Computed values

| formula | system | theory | remark | result |
|---|---|---|---|---|
| Si-N bond breaking by HF(aq) plus H3O⁺(aq) in SiCN modeled as a Si(CH2SiH3)(OH)2-NHSiH3 cluster | extra explicit H2O: 3, etchant: 1 mol/L, preassociated, mechanism: associative | r2SCAN-D4/SMD//B3LYP-D4 | this method missed its lab check; ωB97M-V's Si-N barriers are far below those from measured etch rates | free energy of activation ΔG_act (25 °C, max. rise from reactants or any prior minimum) 25.2 kJ/mol; log10 of the per-bond transition state theory rate in s⁻¹ at 25 °C with 1 M preformed etchant complex 8.4 |
| α-cristobalite SiO2(101) with 4.9 single silanols per nm² | band of the bend of OH bonded to Si (mixed with the Si-O stretch of OH bonded to Si; 3 modes per cell) at the reacting site after the step O-H* + HfBr4 → O-HfBr3* + HBr, 1.6 nm² cell | r2SCAN+rVV10 | such values missed their lab check in r2SCAN+rVV10; the product may have lower forms; less sure, as it couples to atoms that were held | intensity-weighted harmonic frequency ΣI_iω_i/ΣI_i 875 cm⁻¹; vibrational wavenumber in the harmonic approximation with hydrogen exchanged for deuterium 723 cm⁻¹ |
| aqueous [Ru(C3H3NS)(H2O)5]³⁺ ion | octahedral, doublet, ligand bound by 1 ring N; ligand, in any protonation state: thiazole | B3LYP-D4/C-PCM with no outer waters | - | d(Ru–N_ring) 2.026 Å; shortest ruthenium–water bond length 2.027 Å; longest Ru–OH2 bond length 2.095 Å |
| short-circuited Pt/PbTiO3/Pt heterostructure (tetragonal P4mm film, all layers (001)-oriented) | film: 17 cation layers, termination: PbO, biaxial strain: -2%, electrodes: Pt (fcc) strained to the film, model: abrupt single-domain | LDA on r2SCAN+rVV10 geometries | the same calculation in HSE06 missed its lab check | n-type Schottky barrier with polarisation pointing away from the interface 1.27 eV; Φn (P pointing toward the interface) 0.65 eV; p-type Schottky barrier with polarisation pointing away from the interface 0.40 eV; hole barrier height for polarization directed toward the interface 1.02 eV |
| the reaction MoCl5* → MoCl4* + Cl* on Si-terminated tetragonal MoSi2(112) precovered with 19.4 Mo per nm² | 1.24 nm² cell | harmonic transition-state theory on rev-vdW-DF2 | this method missed its lab check on clean surfaces' barriers; the saddle has no imaginary mode on a rigid slab; may be too fast, as any rise to the separated fragments isn't counted; further bonds break past the saddle | log10 of the probability of reaction per surface impingement from the gas at 300 °C 0.0 |
| hydroxylated α-Al2O3(0001), with 15.3 bridging OH per nm² | B atom (bonded to 3 Cl, and to O of the surface) of intact adsorbed BCl3, coverage 0.73 per nm² | r2SCAN+rVV10 | a bond of the surface opens | length of the shortest boron–chlorine bond 1.87 Å; longest B–Cl bond length 1.89 Å; boron–oxygen bond distance to the surface 1.47 Å; height relative to the topmost heavy atom of the surface before adsorption 1.9 Å |
| Mn substituting for Al at the Σ5 (310)[001] symmetric tilt grain boundary in CsCl-type RuAl | substituting for Al 2.6 Å from the boundary plane, one solute atom per 0.84 nm² | r²SCAN | not checked against measurements | E_seg vs. substitutional solute in bulk RuAl (E_seg < 0: segregation favored) 0.23 eV |
| dissociative ionization of gas-phase WOS2 by electron impact to give WS2⁺ + O + 2e⁻ | - | PBE0-D3(BJ)//ωB97X-D3(BJ) | not checked against measurements | thermochemical threshold Eth(0 K) 14.43 eV |
| 2H-MoS2:V (P63/mmc, [V] = 7.7×10²⁰ cm⁻³, 4.17% of Mo sites) | bulk layered structure, periodically repeated neutral impurities, r2SCAN+rVV10 lattice of the pure host, spin-orbit coupling not included | r2SCAN on r2SCAN+rVV10 geometries | not checked against measurements | hole–dopant scattering potential (rms matrix element × cell volume) for states 0.66 Å⁻¹ apart and 0.62 eV from the band edge 77 eV Å³ |
| In_4 cluster on the clean GaN(10-10) surface | most stable configuration found, no reaction with the surface | GGA-PBEsol | the same calculation in r2SCAN+rVV10 missed its lab check | average adatom–adatom binding energy per atom of the cluster, isolated-adatom reference (positive = attractive) 0.46 eV; single-atom removal energy, referenced to an isolated adatom on the surface 0.86 eV; binding energy per atom relative to free atoms (positive = bound) 2.61 eV; splitting energy into 2-atom + 2-atom adsorbed clusters 1.05 eV |
| amorphous InGaZnO4 | H atom (of a hydroxyl; nearest O at 1.021 and 1.58 Å; its O has Ga at 1.88 Å (which has 4 O), Zn at 2.28 Å (5 O), In at 2.31 Å (3 O)) at interstitial H (charge -1; as a hydroxyl; nearest metals Ga at 2.3 Å, Ga at 2.5 Å, Zn at 2.8 Å, In at 2.9 Å and In at 3.0 Å) | LAK on r2SCAN geometries | such values missed their lab check, which had only other elements; a learned potential made the glass; it may ionize in a larger cell; metals trap two of the electrons, and in HSE06 such forms are almost never as stable as charge +1; includes a lasting rearrangement of the glass | ²H C_Q 0.145 MHz; EFG asymmetry parameter η 0.04 |
| Al(111)/w-AlN(0001)/Al(111) capacitor in short circuit | thickness 6 cation planes, fcc-Al strained in plane to the ferroelectric, atomically sharp interfaces, monodomain, plane index increasing along P | r2SCAN+rVV10 | not checked against measurements; an electrode reconstructed | g(EF) for cation layer 1 0.0036 per eV per cation; g(EF) for cation layer 2 0.00036 per eV per cation; g(EF) for cation layer 3 7.5e-05 per eV per cation; g(EF) for cation layer 4 0.00035 per eV per cation; g(EF) for cation layer 5 0.0043 per eV per cation; g(EF) for cation layer 6 0.032 per eV per cation |